Computed values

formula  symmetry  method  spin polarisation of the electronic states near the Fermi level [%]  max. atomic spin moment ms [μ_B]
lanthanum vanadium selenide (LaVSe4)  P-6m2  optB88-vdW  99.06  2.219